Calculated properties

* trigonal GeSi3C3Sn [P3m1], -1.2% biaxial strain in the (11-20) plane: LDA near-Fermi-level density of states (DOS, window half-width ≈ 0.2 eV) 0.136 states/eV per atom, E(ε) − E(0) 4.243 meV atom⁻¹, average in-plane stress (tensile positive) -4.075 GPa
* monoclinic Au2NaLa3O6 [C2/m]: revPBE calculated electronic band gap 3.00 eV
* trigonal ordered Sc0.5Ga0.5N [P3m1], +4.5% biaxial strain in the (11-20) plane: SCAN average electron effective mass 0.21 m0
* bcc In: WC+SOC near-Fermi-level density of states (DOS, window half-width ≈ 0.2 eV) 0.452 states/eV per atom, average Fermi velocity 15.14 10⁵ m/s
* cubic ordered Cs0.5K0.5 [Pm-3m], -1% biaxial strain in the (001) plane: WC near-Fermi-level density of states (DOS, window half-width ≈ 0.2 eV) 0.989 states/eV per atom, average Fermi velocity 4.368 10⁵ m/s, E(ε) − E(0) -0.030 meV atom⁻¹, average in-plane stress (tensile positive) -0.001 GPa
* cubic VN [Fm-3m], on the lattice of NbN: PBEsol+SOC near-Fermi-level density of states (DOS, window half-width ≈ 0.2 eV) 1.242 states/eV per atom, max. atomic spin moment ms 0.574 μ_B
* ReTiS2Se2, nanosheet: r²SCAN (remark: doubtful) work function 5.87 eV
* rhombohedral GaBP2 [R3m]: r²SCAN (remark: without LO-TO splitting) top zone-centre optical mode 728 cm⁻¹
* hexagonal Na6SbBi [P-6m2], +1% uniaxial strain along [1-100]: PBE E(ε) − E(0) 0.272 meV atom⁻¹, uniaxial stress (+ tensile, − compressive) 0.285 GPa
* CaLuAl4Ge4 [P2/m]: SevenNet-0 (machine-learned potential) B0 61 GPa
* rhombohedral NbAgS3 [R3c], +3.6% uniaxial strain along [1-100]: MACE-MPA-0+D3(BJ) (machine-learned potential) volume per atom 19.9 A^3/atom
* orthorhombic MoNb [Cmmm], +1.5% biaxial strain in the (100) plane: r²SCAN near-Fermi-level density of states (DOS, window half-width ≈ 0.2 eV) 0.656 states/eV per atom, average Fermi velocity 7.305 10⁵ m/s, E(ε) − E(0) 9.386 meV atom⁻¹, average in-plane stress (tensile positive) 5.992 GPa
* rhombohedral Zn3Cd4SeTe6 [R3m]: PET-MAD-S 1.6 (machine-learned potential) lowest ω_opt(Γ) (< 0 if imaginary) 18.02 cm⁻¹
* layered LiTiO2 [R-3m]: rev-vdW-DF2 volume per atom 9.1 A^3/atom
* monoclinic Nb2PdS3Se3 [Cm], -0.8% uniaxial strain along [010]: PBE+D3(BJ) near-Fermi-level density of states (DOS, window half-width ≈ 0.2 eV) 0.183 states/eV per atom, E(ε) − E(0) 0.750 meV atom⁻¹, uniaxial stress (+ tensile, − compressive) -1.233 GPa
* rhombohedral Cu3ScS3 [R-3]: LDA (remark: doubtful: it includes the strain energy of another functional's geometry) formation energy -0.97 eV/atom